Simulation summary

rev-vdW-DF2 predicts that CH on N-terminated ε-TaN(10-11) has a shortest adsorbate-to-substrate C–Ta bond distance of 2.17 Å and a d_C–H of the adsorbed species of 1.10 Å.